Calculated properties

Li2TlF5 (Cmcm); DFT (r2SCAN); mean Bader basin volume V_Bader of Li 3.1 Å^3; mean Bader basin volume V_Bader of Tl 16.0 Å^3; mean Bader basin volume V_Bader of F 16.2 Å^3